DFT results

| formula | symmetry | system | measured | theory | remark | magnetic moment [μB per atom] |
|---|---|---|---|---|---|---|
| O$_{4}$TaTi | P2/c, no. 13 | - | - | PBEsol+SOC | - | 0.17 |
| NNd$_{2}$O$_{3}$Sc | I4mm, no. 107 | - | - | PBEsol+U+SOC | - | 0.84 |
| Cr$_{2}$S$_{8}$Sr$_{3}$ | R$\bar{3}$m, no. 166 | - | - | hybrid DFT (HSE06) | - | 0.15 |
| CoMgMn$_{2}$ | F$\bar{4}$3m, no. 216 | - | - | BEEF-vdW | doubtful | 0.26 |
| RuAg3Co2 | P3m1 | - | - | DFT (r2SCAN) | - | 0.85 |
| Au$_{5}$Mo | P2/m, no. 10 | biaxial ε$_{∥}$ = -0.8%, (001) plane | - | DFT (PBEsol) | - | 0.00 |
| Li14Mn2O9 | P-3 | - | - | DFT (PBEsol) | - | 0.40 |
| Co$_{4}$InPd$_{5}$ | P4/mmm, no. 123 | - | - | DFT (PBEsol) | - | 0.89 |
| Ba$_{2}$CuFeO$_{4}$ | C2/m, no. 12 | pressure: 4.5 GPa | - | DFT (r2SCAN) | - | 0.00 |
| Cs$_{3}$OsS$_{4}$ | I4/mmm, no. 139 | - | - | hybrid DFT (HSE06) | - | 0.12 |
| Fe$_{2}$SnTi | P4/mmm, no. 123 | at the lattice parameters of TiFe$_{2}$Al | - | rVV10 | - | 0.00 |
| Fe$_{3}$Ni$_{6}$PdPt$_{2}$ | Pmm2, no. 25 | pressure: 2.5 GPa | - | DFT (r2SCAN) | - | 1.27 |
| TiMo2Co | Imm2 | spins up-up-down-down | - | OFR2 | - | 0.00 |
| CoRuNi2Cu8 | I4/mmm | - | - | DFT (r2SCAN) | - | 0.27 |
| CoNi$_{5}$ | C2/m, no. 12 | biaxial ε$_{∥}$ = -2%, (001) plane | - | DFT (PBEsol) | - | 0.77 |
| Ni | Fm$\bar{3}$m, no. 225 | under uniaxial strain of +1.5% in the [111] direction | unstrained Ni (Fm-3m): saturation moment per atom = 0.6 μB (bulk) | r2SCAN+SOC | - | 0.72 |